Calculated properties

When hexagonal Mn<sub>3</sub>Ge is calculated with HSE, the volume is 17 Å³/atom.